First-principles data

PBEsol predicts that the band of the Ge-H stretch of GeH3 bonded to Si (the lower in wavenumber of 2 such; one mode per cell) at the reacting site after the step GeH4(g) → GeH3* + H* (at the two atoms of one dimer (bare Si and bare Sn)) on Si(001)-2×1 surface without adsorbates (2.4 nm² cell) (remark: the product may have lower forms) has a mean length of the bonds involved in the stretch of 1.543 Å.